First-principles data

We ran r2SCAN+DMFT at 600 K with a fixed double counting on tetragonal Co-Pt compound CoPt8 [I4/mmm] (double counting: fixed, bands: r2scan, kelvin: 600) and found that its relative change in resistivity for a tenfold reduction in the assumed scattering rate is 57 %. When orthorhombic Mn-Fe compound Mn3Fe [Pmmm] is calculated with r2SCAN+DMFT at 600 K with a fixed double counting, the relative change in resistivity for a tenfold reduction in the assumed scattering rate is 5 %, the S²σ (paramagnetic, DMFT, T = 600 K) is 0.0 μW/(cm K²) and the κ_e(600 K) from paramagnetic DMFT is 14.0 W m⁻¹ K⁻¹. When CuAl2-type iron digermanide (double counting: fixed, bands: r2scan, kelvin: 600) is calculated with r2SCAN+DMFT at 600 K with a fixed double counting, the relative change in resistivity for a tenfold reduction in the assumed scattering rate is 39 % and the κ_e(600 K) from paramagnetic DMFT is 19.4 W m⁻¹ K⁻¹. When tetragonal vanadium dioxide [I4/m] (double counting: following, bands: r2scan, kelvin: 600) is calculated with r2SCAN+DMFT at 600 K, the relative change in resistivity for a tenfold reduction in the assumed scattering rate is 21 % and the κ_e(600 K) from paramagnetic DMFT is 1.9 W m⁻¹ K⁻¹. We ran r2SCAN+DMFT at 600 K on orthorhombic hexavanadium tridecaoxide [Fmmm] and found that its relative change in resistivity for a tenfold reduction in the assumed scattering rate is 26 % and its κ_e(600 K) from paramagnetic DMFT is 2.9 W m⁻¹ K⁻¹. When hexagonal chromium manganese silicide (CrMnSi4) [P6222] (double counting: fixed, bands: r2scan, kelvin: 600) is calculated with r2SCAN+DMFT at 600 K with a fixed double counting, the relative change in resistivity for a tenfold reduction in the assumed scattering rate is 56 %. When NiInO3 [P63/mmc] (double counting: following, bands: r2scan, kelvin: 600) is calculated with r2SCAN+DMFT at 600 K, the relative change in resistivity for a tenfold reduction in the assumed scattering rate is 46 %. When orthorhombic copper rhodium ruthenium oxide (CuRhRuO4) [Imma] (double counting: following, bands: r2scan, kelvin: 600) is calculated with r2SCAN+DMFT at 600 K, the relative change in resistivity for a tenfold reduction in the assumed scattering rate is 62 %.